PBEsol ΔSCF on r²SCAN+rVV10 geometries run on clean m-HfO₂(1̄11), surface Hf atom (bonded to 6 O, and to N of the adsorbate; 0.8 Å below the adsorbate-free surface's top heavy atom; one of 2 alike) beside intact adsorbed HfCp(NMe2)3, 0.76 nm⁻² coverage (remark: its lab check passed, but had no case like this; its calibration, in a metal, may not carry over; less sure for a transition metal in a compound) finished: Hf 4f7/2 binding energy (referenced to the vacuum level of the adsorbate-free surface, calibrated to one measured line) = 21.01 eV